DFT results

r²SCAN run on TaSTe, sheet, two layers, turned 180°, S over S (remark: doubtful) finished: electron work function = 4.24 eV
LDA+SOC run on ZrSeTe, 2D slab finished: electron work function = 5.14 eV
PBE+D3(BJ) run on Al2PbGeI2, 2D slab (remark: doubtful) finished: electron work function = 3.85 eV
optB88-vdW run on TaS2 (tantalum disulphide), 2D slab, bilayer, 180° twist, S on top of Ta finished: electron work function = 6.09 eV
HSE06 run on BSb, sheet, two layers, turned 180°, Sb over a hollow finished: electron work function = 4.70 eV
LDA run on B2S2Te, 2D slab, bilayer, 180° twist, S on top of S finished: electron work function = 3.80 eV
r2SCAN+rVV10 run on CrSe2 (chromium diselenide), 2D slab, parallel bilayer, Se-on-Cr stacking finished: electron work function = 6.06 eV
LDA run on TiSe2 (titanium(IV) selenide), 2D slab (remark: doubtful) finished: electron work function = 5.58 eV
PBE+D3(BJ) run on NbNI, 2D slab, bilayer, 180° twist, I on top of I finished: electron work function = 3.64 eV
rVV10 run on NbS2 (niobium(IV) sulfide), 2D slab, bilayer, 180° twist, S on top of Nb finished: electron work function = 5.48 eV
PBE+D3(BJ) run on TaSe2, sheet, two layers, parallel, Se over a hollow finished: electron work function = 5.39 eV
PBE+D3 run on AuInSe2, 2D slab, parallel bilayer, Au-on-Se stacking (remark: doubtful) finished: electron work function = 4.18 eV
r²SCAN run on Cr2S2Se, 2D slab, bilayer, 180° twist, S on top of Cr (remark: doubtful) finished: electron work function = 5.20 eV
rev-vdW-DF2 run on FeBr2 (iron dibromide), 2D slab, bilayer, 180° twist, Br above subsurface Br finished: electron work function = 5.42 eV
rev-vdW-DF2 run on GeBiSbS4, sheet, two layers, turned 180°, S over a deeper S (remark: doubtful) finished: electron work function = 6.27 eV
HSE03 run on GeBi2SeTe3, 2D slab, parallel bilayer, Se-on-Bi stacking (remark: doubtful: the step to a band edge, which was taken from another method's bands, may not hold here) finished: electron work function = 4.10 eV
LDA run on Pt2SeTe, sheet, two layers, parallel, Se over Te (remark: doubtful) finished: electron work function = 4.78 eV
PBE+D3(BJ) run on InAlO3, 2D slab, parallel bilayer, O-on-O stacking (remark: doubtful) finished: electron work function = 7.93 eV
rSCAN run on C (carbon), 2D slab, 2L, θ = 0°, C-over-hollow registry (remark: doubtful) finished: electron work function = 4.42 eV
PBE+D3(BJ) run on SnSeTe, 2D slab, parallel bilayer, Te-on-Se stacking (remark: doubtful) finished: electron work function = 5.28 eV
LDA run on CoTe2 (cobalt ditelluride), 2D slab, bilayer, 180° twist, Te on top of Te finished: electron work function = 4.98 eV
rSCAN run on CdSiSeTe2, 2D slab, bilayer, 180° twist, Te on top of Te (remark: doubtful) finished: electron work function = 4.69 eV
PBE+D3 run on TlGaSeTe, 2D slab, two monolayers stacked with a 180° twist, tellurium over hollow sites (remark: doubtful) finished: electron work function = 4.49 eV
PBE+D3(BJ) run on SnSiCS, 2D slab, bilayer, 180° twist, Sn on top of S (remark: doubtful) finished: electron work function = 3.51 eV
PBE+D3(BJ) run on Bi3N4, 2D slab finished: electron work function = 6.26 eV
RPBE+D3 run on SnTe2, sheet, two layers, parallel, Te over a deeper Te finished: electron work function = 4.86 eV
HSEsol run on GeSb2Te4, sheet, two layers, parallel, Te over Te (remark: doubtful: the step to a band edge, which was taken from another method's bands, may not hold here) finished: electron work function = 4.25 eV
LDA run on Ti2Te2P, 2D slab, parallel bilayer, Te-on-P stacking finished: electron work function = 5.19 eV
LDA run on ZrCl (zirconium(I) chloride), 2D slab, parallel bilayer, Cl-on-Zr stacking finished: electron work function = 4.06 eV
PBE run on NbSe2 (niobium(IV) selenide), 2D slab, two monolayers stacked with a 180° twist, selenium over hollow sites finished: electron work function = 5.54 eV
PBE+D3(BJ) run on Cd2AsBr, 2D slab (remark: doubtful) finished: electron work function = 4.51 eV
PBE+D3 run on BeSiCS, sheet, two layers, parallel, S over S (remark: doubtful) finished: electron work function = 4.89 eV